Computed values

r²SCAN gives IrSrBa6 (C2/c) an elastic constant C46 of 0.6 GPa.
r²SCAN predicts that Mn3Cr2V4 (P-3m1) has a ρλ along the worst axis of 82.2 ×10⁻¹⁶ Ω m².
r²SCAN gives RhGaO3 (R-3) an average Bader volume per Ga atom of 7.4 Å³, an average Bader volume per Rh atom of 11.6 Å³ and an average Bader volume per O atom of 10.6 Å³.
r2SCAN+U gives Nb2MoO6 (C2/m) an average Bader volume per Nb atom of 9.8 Å³, an average Bader volume per Mo atom of 12.2 Å³ and an average Bader volume per O atom of 11.0 Å³.
r²SCAN gives InTiCo2 (P4/mmm) a mean imaginary part of the interband dielectric function from 800 to 2500 nm of 13.
r²SCAN predicts that RhTiLa (P4/nmm) has an average Bader volume per La atom of 25.3 Å³, an average Bader volume per Ti atom of 11.7 Å³ and an average Bader volume per Rh atom of 29.4 Å³.
r2SCAN shifted to the HSE06 gap predicts that ordered Sr0.5Ca0.5AgF3 (P21/c) has an index of refraction at 589 nm for light polarized perpendicular to the ab-plane of 1.56, a refractive index n along [010] at λ = 589 nm of 1.57 and a na(589 nm) of 1.57.
r2SCAN+rVV10 shifted to the HSE06 gap predicts that Ag3PuBr7 (Cm) has a n(0) of 2.23, a high-frequency dielectric constant of 4.95, an optical constant n at 589 nm of 2.13, a double refraction at long wavelengths of 0.248, a Δn(589 nm) of 0.296 and an E_onset (direct absorption, α = 1/μm) of 1.13 eV.
r2SCAN+U predicts that PtNiZnO4 (Imma) has a conduction-band density-of-states effective mass of 0.48 mₑ, a Nc at room temperature of 8.3e+18 cm⁻³, a spacing of the two lowest conduction bands in the spin channel of the CBM of 0.94 eV, an effective mass (holes) of 2.4 mₑ, a density of states effective mass of holes of 6.0 mₑ and an effective DOS Nv (T = 300 K) of 3.7e+20 cm⁻³.
r2SCAN+rVV10 gives Nd4BI3Cl2 (C2/m) a closest Nd–B contact distance of 2.62 Å, a closest Nd–Cl contact distance of 2.84 Å and a closest Nd–I contact distance of 3.22 Å.
r2SCAN+rVV10 gives K3Au3As2 (R-3m) an ab-plane effective electron mass of 0.16 mₑ and an effective electron mass in the c direction of 2.2 mₑ.
r2SCAN+rVV10 shifted to the HSE06 gap predicts that AlSHSe (Cm) has an E_onset (direct absorption, α = 1/μm) of 4.01 eV, a calculated absorption threshold measured from the band-gap energy of 0.91 eV, an E_onset (direct absorption, α = 10/μm) of 4.91 eV, a direct absorption coefficient at 589 nm of 0.00 per μm and a maximum theoretical PV efficiency for a 0.5-micrometer-thick absorber (direct absorption only) of 0.9 %.